Ti2IrRhCo2Al2 [P-4m2], neutral Al_Co (site 1 of 2), 32-atom host supercell, chemical potentials taken from the elemental phases / GGA-PBEsol / E_form 0.90 eV
K2PtTe2 [C2/m], neutral V_Pt, 35-atom host supercell, chemical potentials taken from the elemental phases / r2SCAN-L (remark: doubtful: it includes the strain energy of another functional's geometry) / E_form 1.89 eV
FeGe2 [P42/mnm], neutral Ge vacancy, 24-atom cell, Ge-rich / PET-OMat-S (machine-learned potential) / E_form 2.54 eV
ZrWMo2S8 [P-6m2], neutral S vacancy (site 4 of 4), 36-atom cell, from the pure elements / PET-OMAD-S (machine-learned potential) (remark: doubtful: it includes the strain energy of another functional's geometry) / E_form 2.38 eV
Pt7Sb [Fm-3m], neutral Pt_Sb, supercell of 32 atoms, under platinum-rich conditions / r²SCAN / E_form 0.29 eV
Ca3Mg8La [R3m], neutral Mg-on-La antisite, 48-atom cell, from the pure elements / optB88-vdW (remark: doubtful: it includes the strain energy of another functional's geometry) / E_form 0.52 eV
InGa5Sb6 [P1], neutral Ga_Sb (site 3 of 6), 24-atom host supercell, chemical potentials taken from the elemental phases / vdW-DF-cx (remark: doubtful: it includes the strain energy of another functional's geometry) / E_form 0.73 eV
Pb7S4Se3 [C2/m], neutral V_S (site 2 of 2), 42-atom host supercell, chemical potentials taken from the elemental phases / r2SCAN+rVV10 / E_form 2.64 eV
Zr4SiC2 [P2_1/m], neutral V_Zr (16-fold site), 28-atom host supercell, chemical potentials taken from the elemental phases / GGA-PBEsol / E_form 4.28 eV
Ti4NbNi3Ge4 [Pm], neutral V_Ni (3-fold site), 24-atom host supercell, chemical potentials taken from the elemental phases / AM05 (remark: doubtful: it includes the strain energy of another functional's geometry) / E_form 2.09 eV
Mg2CdZn5O8 [P3m1], neutral Cd_Zn (site 3 of 5), 64-atom host supercell, chemical potentials taken from the elemental phases / r2SCAN+D3(BJ)-ATM / E_form 1.13 eV
Sr2Au2Al [C2/m], neutral V_Al, 30-atom host supercell, chemical potentials taken from the elemental phases / mBEEF (remark: doubtful: it includes the strain energy of another functional's geometry) / E_form 0.99 eV
CsBiO2 [C2/c], neutral Cu interstitial, 32-atom cell, from the pure elements / MACE-MPA-0 (machine-learned potential) / E_form 1.39 eV
Zn5S2SeTe2 [I-4m2], neutral V_S, 30-atom host supercell, chemical potentials taken from the elemental phases / HSE / E_form 3.54 eV
Ca5TaN4F2 [Amm2], neutral V_N (4-fold site), 36-atom host supercell, chemical potentials taken from the elemental phases / HSE (remark: doubtful: it includes the strain energy of another functional's geometry) / E_form 2.76 eV
Ta3Nb2Mo2P7 [P3m1], neutral V_Mo (site 1 of 2), 42-atom host supercell, chemical potentials taken from the elemental phases / GGA-PBEsol / E_form 3.40 eV
Ba3Fe2BiO9 [P-3m1], neutral Fe vacancy, 30-atom cell, from the pure elements / GGA-PBEsol / E_form 5.18 eV
SnGe [Cm], neutral Ge_Sn (next to 3 Ge and 1 Sn), supercell of 36 atoms, under germanium-rich conditions / r²SCAN / E_form 0.24 eV
Al4P2AsSb [I-4], neutral P vacancy (site 1 of 2), 40-atom cell, from the pure elements / HSE (remark: doubtful: it includes the strain energy of another functional's geometry) / E_form 3.79 eV
Sr7In3O2 [P2/m], neutral V_In (next to 12 Sr), 24-atom host supercell, chemical potentials taken from the elemental phases / r²SCAN / E_form 2.74 eV
Ag2MnAlS4 [I-4], neutral V_Ag (site 1 of 2), 32-atom host supercell, chemical potentials taken from the elemental phases / MS-PBEl (remark: doubtful: it includes the strain energy of another functional's geometry) / E_form 0.88 eV
Zr2Ta2WC5 [Cm], neutral V_Zr (site 1 of 2), 30-atom host supercell, chemical potentials taken from the elemental phases / GGA-PBEsol / E_form 5.86 eV
Cd3ZnS3Te [P1], neutral V_Zn (next to 4 S), 32-atom host supercell, chemical potentials taken from the elemental phases / r²SCAN / E_form 3.89 eV
BeZnTe2 [Cm], neutral Te vacancy (site 1 of 4), 32-atom cell, from the pure elements / HSE (remark: doubtful: it includes the strain energy of another functional's geometry) / E_form 3.53 eV
TlGeVCl6 [P312], neutral Li_i, 27-atom host supercell, chemical potentials taken from the elemental phases / r²SCAN / E_form -2.68 eV
InGa2AlSb4 [Amm2], neutral Sb_In, 32-atom host supercell, chemical potentials taken from the elemental phases / HSE (remark: doubtful: it includes the strain energy of another functional's geometry) / E_form 2.06 eV
La3Ni8Au [Cm], neutral V_La (next to 4 La and 12 Ni), 36-atom host supercell, chemical potentials taken from the elemental phases / HSE (remark: doubtful: it includes the strain energy of another functional's geometry) / E_form 1.39 eV
Pb7S5SeTe [Cm], neutral Se-on-S antisite (site 3 of 5), 42-atom cell, from the pure elements / GGA-PBEsol / E_form 0.07 eV
TiMo3S7Te [P3m1], neutral O_i, 36-atom host supercell, chemical potentials taken from the elemental phases / r2SCAN+rVV10 / E_form -2.70 eV
BiIn3Sb2Te9 [P1], neutral V_Te (site 3 of 9), 30-atom host supercell, chemical potentials taken from the elemental phases / r2SCAN+D3(BJ) / E_form 1.71 eV
InAl9Sb10 [P1], neutral Al vacancy (site 9 of 9), 40-atom cell, from the pure elements / AM05 (remark: doubtful: it includes the strain energy of another functional's geometry) / E_form 2.19 eV
Cd2Zn3Te5 [Cm], neutral V_Te (site 4 of 5), 30-atom host supercell, chemical potentials taken from the elemental phases / PET-OMat-S (machine-learned potential) / E_form 2.64 eV